At the rev-vdW-DF2 level, the band of the Si-O stretch of OH bonded to Hf and Si (one mode per cell) at the reacting site after the step O-H* + (O)2Hf(NEtMe)2* → (O)3Hf(NEtMe)* + HNEtMe (earlier: Hf(NEtMe)4 binds at O-H and loses NEtMe as HNEtMe, then the grafted group loses NEtMe as HNEtMe to another O-H) on amorphous SiO2 with 4.1 OH per nm² (1.5 nm² cell) (remark: such values missed their lab check in r2SCAN+rVV10; one small patch, and a learned potential made the glass; the product may have lower forms) shows a harmonic wavenumber of 834 cm-1.